Computed values

We ran transition-state theory on ωB97M-V//r2SCAN+rVV10 on the reaction O-H* + HfCl4 → O-HfCl3* + HCl at a full inhibitor layer of dichlorodimethylsilane (bound by SiMe2Cl2 + H* → SiC2H6Cl* + HCl; 2.8 per nm²), less one molecule per cell, on amorphous SiO2 surface bearing 4.1 OH groups per nm² (supercell area 1.45 nm², p_gas = 10 Pa) (remark: not checked against measurements; one patch of a glass that a learned potential made; the slab has a lower form; with estimated vibrations) and found that its log10 of the net rate per site in s⁻¹ at 150 °C, for this reaction in the absence of competing ones is 2.3, its log10 of the net rate per site in s⁻¹ at 250 °C, for this reaction in the absence of competing ones is 1.8 and its log10 of the net rate per site in s⁻¹ at 350 °C, for this reaction in the absence of competing ones is 1.4.
When the reaction EtI → C2H4* + I* + H* (in which further bonds part too; EtI = iodoethane) on Ru(0001) (clean surface) (supercell area 1.01 nm², p_gas = 10 Pa) is calculated with transition-state theory on rev-vdW-DF2//r2SCAN+rVV10 (remark: this method missed its lab check on sticking probabilities; a lower path may exist; a structure isn't fully relaxed; its electronic state is in doubt; other bonds change too), the log10 of the net rate per site in s⁻¹ at 150 °C, for this reaction in the absence of competing ones is 4.3, the log10 of the net rate per site in s⁻¹ at 250 °C, for this reaction in the absence of competing ones is 4.3, the log10 of the net rate per site in s⁻¹ at 350 °C, for this reaction in the absence of competing ones is 4.2 and the log10 of the net rate per site in s⁻¹ at 450 °C, for this reaction in the absence of competing ones is 4.2.
We ran transition-state theory on HSE06-D3(BJ)//r2SCAN+rVV10 on the reaction [C5H7O2]* + Hf(MeCp)2Me(OMe) → Me* + [C5H7O2]Hf(MeCp)2(OMe) (Hf(MeCp)2Me(OMe) = methoxo(methyl)bis(methylcyclopentadienyl)hafnium) at a full inhibitor layer of acetylacetone (enol) (bound by Hacac + NH2* → C5H7O2* + NH3; 3.4 per nm²) on amorphous Si3N4 with 4.3×10¹⁴ cm⁻² NH2 and 4.3×10¹⁴ cm⁻² NH (supercell area 1.16 nm², p_gas = 10 Pa) (remark: not checked against measurements; from a constrained structure, not a true saddle; its edge-sharing tetrahedra may be unusually reactive; one patch of a glass that a learned potential made; the final products' energy is unknown; the slab has a lower form; with estimated vibrations) and found that its log10 of the net rate per site in s⁻¹ at 150 °C, for this reaction in the absence of competing ones is -69.0, its log10 of the net rate per site in s⁻¹ at 250 °C, for this reaction in the absence of competing ones is -56.8 and its log10 of the net rate per site in s⁻¹ at 350 °C, for this reaction in the absence of competing ones is -48.5.
We ran transition-state theory on r2SCAN+rVV10 on the reaction AlMe2(OiPr) → AlMe(OiPr)* + Me* (AlMe2(OiPr) = isopropoxodimethylaluminium) at a full inhibitor layer of acetylacetone (enol) (bound by Hacac → C5H7O2* + ½ H2; 2.7 per nm²) on Cu(111) (clean surface) (supercell area 1.48 nm², p_gas = 10 Pa) (remark: not checked against measurements; from a constrained structure, not a true saddle; the inhibitors move aside, over an unknown barrier; the product can fall back, so it assumes a further step that takes 1 s; the top may be a constrained point on the way into the layer; with estimated vibrations) and found that its log10 of the net rate per site in s⁻¹ at 150 °C, for this reaction in the absence of competing ones is -2.1, its log10 of the net rate per site in s⁻¹ at 250 °C, for this reaction in the absence of competing ones is -0.8 and its log10 of the net rate per site in s⁻¹ at 350 °C, for this reaction in the absence of competing ones is -2.7.
When the reaction O-H* + Hf(NMe2)4 → O-Hf(NMe2)3* + HNMe2 (Hf(NMe2)4 = tetrakis(dimethylamido)hafnium) at a full inhibitor layer of acetic acid (bound by AcOH + OH* → C2H3O2* + H2O; 5.4 per nm²), less one molecule per cell, on amorphous Al2O3 with 7.2 OH per nm² (1.11 nm² cell, gas at 10 Pa) is calculated with transition-state theory on r2SCAN+rVV10 (remark: not checked against measurements; from a constrained structure, not a true saddle; one patch of a glass that a learned potential made; the reference layer relaxed to a lower form; the slab has a lower form; with estimated vibrations), the log10 of the net rate per site in s⁻¹ at 150 °C, for this reaction in the absence of competing ones is -20.2, the log10 of the net rate per site in s⁻¹ at 250 °C, for this reaction in the absence of competing ones is -17.5 and the log10 of the net rate per site in s⁻¹ at 350 °C, for this reaction in the absence of competing ones is -15.6.